Simulation summary

Within PET-OMat-S (machine-learned potential), ZnHgCdS3 (P3m1) is found to have an elastic constant C44 of 18.03 GPa, a Poisson's ratio (Hill average) of 0.336, a longitudinal speed of sound in a polycrystal of 3.905 km/s, a transverse speed of sound in a polycrystal of 1.942 km/s and an elastic Debye temperature of 223.9 K. CdZn3Se2Te2 (Pm) was studied in BLYP+D3 (remark: doubtful: it includes the strain energy of another functional's geometry), where its formation energy equals -0.6 eV per atom. NiFe5 (Cmmm) (-0.75% biaxial strain parallel to (001)) was studied in GGA-PBE, where its magnetic moment equals 2.3 μB per atom. NiFeB2 (Pmn21) (+2.4% biaxial strain parallel to (001)) was studied in GGA-PBE, where its lattice constant a equals 3.146 Å, its lattice constant b equals 5.326 Å, its lattice constant c equals 3.891 Å, its density equals 6.936 g/cm³, its mean distance to the nearest neighbour equals 1.971 Å and its shortest distance from Fe to its first shell of neighbours equals 2.045 Å.